Simulation summary

formula & case & functional & remark & result \\
\hline
TiHF2⁻(g) → TiHF(g) + F⁻(g) & - & ωB97M-V//ωB97X-D3(BJ) & not checked against measurements & dissociation energy D_0 4.13 eV \\
SiO2(101) (α-cristobalite, OSiMe3: 2.4 nm⁻², OH: 2.4 nm⁻²) & C atom (in C4F6; bonded to 2 C and F) of reacted hexafluorobutadiene (turned into C5H3F6 (with CH3 from the slab, on Si)), areal coverage of 0.61 per square nanometer & HSE06 ΔSCF on r2SCAN+rVV10 geometries & its lab check passed, but had no case like this; one of several forms of this termination; other products may be lower & E_B(C 1s) (adsorbate-free surface E_vac = 0, calibrated to one experimental line) 292.49 eV \\
gaseous BFBr & name: bromofluoroboron & r2SCAN-D4//ωB97X-D3(BJ) & not checked against measurements & vertical ionization energy 9.35 eV; vertical electron affinity EA_v 0.63 eV; AEA 1.38 eV; anion vertical detachment energy 2.79 eV \\
[Cu(HO2)(H2O)4]⁺(aq) + HO2⁻(aq) ⇌ [Cu(HO2)2(H2O)3](aq) + H2O & ligand, in any protonation state: peroxide & LC-ωPBE-D3(BJ)/SMD//B3LYP-D4 with no outer waters & the same calculation in ωB97M-V/SMD missed its lab check; the method's mean absolute error on like measurements is 8.8 log units & binding constant expressed as log10 K at 25 °C 11.7 \\
a free-standing (110) film of 4 cation layers cut from rutile (P42/mnm) SnO2 & bare & r2SCAN on r2SCAN+rVV10 geometries & not checked against measurements & γ_surf (mean of both faces) 1.30 J/m2; ΔE vs. bulk rutile (P42/mnm) 437.2 meV per cation; absolute vacuum-level difference between the two surfaces 0.00 eV \\
monoclinic (P21/c) Hf0.5Zr0.5O2 with Al on 6.25% of the cation sites, Si on 3.12% of the cation sites and compensating vacancies on 1.56% of the O sites & stress-free, one quasi-random Zr15Hf14Al2SiO63 cell & r2SCAN+rVV10 & - & crystal density 7.484 g/cm³; effective polar phonon frequency 349 1/cm \\
amorphous In-Ga-Zn-O (In:Ga:Zn = 2:1:2) & In atom (bonded to 5 O; 3.59 Å from the defect) at an O vacancy holding one H (charge +1; as H on metal; the missing O was bonded to 1 In, 1 Ga and 1 Zn; nearest metals Ga at 1.8 Å, Zn at 1.9 Å, In at 2.2 Å, In at 3.5 Å and Ga at 3.5 Å) & r2SCAN & such values missed their lab check, which had only other elements; a learned potential made the glass & C_Q (e²qQ/h) of ¹¹⁵In -161 MHz; asymmetry η_Q of the quadrupole coupling tensor 0.88 \\
CFC(O)CCO* fragmentation step giving CFCO* + CCO* on an Cu(111) slab & - & r2SCAN+rVV10//rev-vdW-DF2 & the same calculation in rev-vdW-DF2 missed its lab check & forward barrier E_a,fwd, referenced to the adsorbed reactant 0.57 eV \\
gas-phase reaction TaI5 + HCOOH → Ta(HCOO)I4 + HI & - & ωB97M-V on a saddle from the learned potential OrbMol-v2 & not checked against measurements; DFT didn't confirm this saddle & saddle-point electronic energy on the singlet PES relative to the reactant asymptote -21.4 kJ mol⁻¹ \\
OSG network (SiCOH) of composition Si30C10O55H30 with a third as many CH3 groups as silicon atoms & one N2 molecule, one amorphous cell, at the diffusion path's bottleneck, nearest atom 1.83 Å from its center in the gas-free matrix, minimum penetrant–matrix distance N–H 2.46 Å & rev-vdW-DF2 on r2SCAN+rVV10 geometries & not checked against measurements; the glass is a bond-switching model & E_TS − E_gas for permeation (TS: highest point of the easiest path through the glass, gas: free-gas reference state) 0.41 eV; E_a for diffusion (highest transition state on the easiest route through the glass vs. the most stable site) 0.61 eV \\
gaseous CHF2Br⁻ & doublet, in loosely held pieces, anion of: bromodifluoromethane & ωB97X-D3(BJ) & - & carbon–hydrogen distance 1.103 angstrom; distance between the closest pair of carbon and fluorine atoms 1.343 angstrom; carbon–bromine distance 3.569 angstrom \\
a free-standing (11-20) film of 3 cation layers cut from hexagonal (P-3m1) La2O3 & indexed on a 3.9 × 3.9 × 6.1 Å cell, bare & r2SCAN+rVV10 & not checked against measurements; the k-mesh can miss a band edge & electron affinity (EA) based on the bulk conduction band edge, averaged over the top and bottom surfaces 0.24 eV \\